{"compound": "aluminium nitride", "system": "point defect Hf(Al), charge 0, spin 1/2, about Cs symmetry, nucleus: N with 4 Al at 1.87 to 1.90 Å, 3.55 Å from the atom with the most spin", "method": "r2SCAN on HSE06 geometries", "remark": "in a test radical the isotropic part was over 25% off the all-electron value", "isotropic part of the nitrogen-14 hyperfine tensor [MHz]": 27.6, "axial part b of the ¹⁴N hyperfine interaction (A∥ = a_iso + 2b) [MHz]": 1.81}